Calculated properties

the aqueous conversion of [Co(C6H4O2)2]²⁻ (distorted tetrahedral, quartet, ligand bound by 4 phenolic O) to [Co(C6H4O2)(C6H5O2)(OH)]²⁻ (tetrahedral, quartet, ligand bound by 3 phenolic O, protonated at phenolic O) (balanced by liquid water; ligand, in any protonation state: catecholate) was studied in LC-ωPBE-D3(BJ)/SMD//B3LYP-D4 with no outer waters (remark: not checked against measurements), where its standard Gibbs energy change at 25 °C equals 24.3 kJ/mol.
Within LC-ωPBE-D3(BJ)/SMD//B3LYP-D4 with no outer waters, the aqueous conversion of [Mg(SO4)(H2O)5] (octahedral, singlet, ligand bound by 1 sulfuryl O) to [Mg(SO4)(H2O)4] (trigonal bipyramidal, singlet, ligand bound by 1 sulfuryl O) (balanced by liquid water; ligand, in any protonation state: sulfate) (remark: not checked against measurements) is found to have a standard Gibbs energy change at 25 °C of 14.2 kJ/mol.
the aqueous conversion of [Cu(C2H8N2)(H2O)3]²⁺ (square pyramidal, doublet, ligand bound by 2 amine N) to [Cu(C2H8N2)(H2O)2]²⁺ (square planar, doublet, ligand bound by 2 amine N) (balanced by liquid water; ligand, in any protonation state: ethylenediamine) was studied in ωB97M-V/SMD//B3LYP-D4 with no outer waters (remark: not checked against measurements), where its standard Gibbs energy change at 25 °C equals 14.1 kJ/mol.
the aqueous conversion of [NbOF2(OH)2(H2O)]⁻ (distorted octahedral, singlet) to [NbOF2(OH)2]⁻ (square pyramidal, singlet) (atom balance closed with H2O(liq)) was studied in PBE0-D3(BJ)/SMD//B3LYP-D4 with no outer waters (remark: not checked against measurements), where its standard Gibbs energy change at 25 °C equals -4.2 kJ/mol.
Within ωB97M-V/SMD//B3LYP-D4 with no outer waters, the aqueous conversion of [Cu(NO3)2(H2O)4] (octahedral, doublet, ligand bound by 2 O) to [Cu(NO3)2(H2O)3] (square pyramidal, doublet, ligand bound by 2 O) (balanced by liquid water; ligand, in any protonation state: nitrate) (remark: not checked against measurements) is found to have a standard Gibbs energy change at 25 °C of -7.1 kJ/mol.
the aqueous conversion of [Te(C6H5O7)(OH)4]⁻ (octahedral, singlet, ligand bound by 1 alcohol O and 1 carboxyl O, protonated at carboxyl O) to [TeO(C6H5O7)(OH)2]⁻ (octahedral, singlet, ligand bound by 1 alcohol O and 2 carboxyl O, protonated at carboxyl O) (balanced by liquid water; ligand, in any protonation state: citrate) was studied in ωB97M-V/SMD//B3LYP-D4 with 12 explicit outer waters and a learned potential's vibrations (remark: not checked against measurements; unsure by about 10 kJ/mol), where its standard Gibbs energy change at 25 °C equals 6.0 kJ/mol.
the aqueous conversion of [InBr(H2O)5]²⁺ (octahedral, singlet) to [InBr(H2O)6]²⁺ (pentagonal bipyramidal, singlet) (atom balance closed with H2O(liq)) was studied in ωB97M-V/SMD//B3LYP-D4 with no outer waters (remark: not checked against measurements), where its standard Gibbs energy change at 25 °C equals 16.6 kJ/mol.
Within ωB97M-V/SMD//B3LYP-D4 with 12 explicit outer waters and a learned potential's vibrations, the aqueous conversion of [ScF(OH)(H2O)4]⁺ (octahedral, singlet) to [ScF(OH)(H2O)5]⁺ (capped trigonal prismatic, singlet) (balanced by liquid water) (remark: not checked against measurements; unsure by about 10 kJ/mol) is found to have a standard Gibbs energy change at 25 °C of 20.0 kJ/mol.
Within PBE0-D3(BJ)/SMD//B3LYP-D4 with no outer waters, the aqueous conversion of [TiOF4]²⁻ (distorted square pyramidal, singlet) to [TiF4(OH)2]²⁻ (octahedral, singlet) (atom balance closed with H2O(liq)) (remark: not checked against measurements) is found to have a standard Gibbs energy change at 25 °C of 17.7 kJ/mol.
the aqueous conversion of [CaF(H2O)7]⁺ (square antiprismatic, singlet) to [CaF(H2O)6]⁺ (capped trigonal prismatic, singlet) (atom balance closed with H2O(liq)) was studied in ωB97M-V/SMD//B3LYP-D4 with 12 explicit outer waters and a learned potential's vibrations (remark: not checked against measurements; unsure by about 10 kJ/mol), where its standard Gibbs energy change at 25 °C equals 0.0 kJ/mol.
Within LC-ωPBE-D3(BJ)/SMD//B3LYP-D4 with no outer waters, the aqueous conversion of [Mn(NH2OH)(H2O)5]²⁺ (octahedral, sextet, ligand bound by 1 O on N, protonated at amine N) to [Mn(NH2OH)(H2O)6]²⁺ (capped trigonal prismatic, sextet, ligand bound by 1 amine N, protonated at O on N) (balanced by liquid water; ligand, in any protonation state: hydroxylamine) (remark: not checked against measurements) is found to have a standard Gibbs energy change at 25 °C of 19.4 kJ/mol.
the aqueous conversion of [Co(C4H4NO2)(H2O)5]⁺ (octahedral, quartet, ligand bound by 1 amide N) to [Co(C4H4NO2)(H2O)4]⁺ (trigonal bipyramidal, quartet, ligand bound by 1 amide N) (balanced by liquid water; ligand, in any protonation state: succinimidate) was studied in LC-ωPBE-D3(BJ)/SMD//B3LYP-D4 with no outer waters (remark: not checked against measurements), where its standard Gibbs energy change at 25 °C equals 13.4 kJ/mol.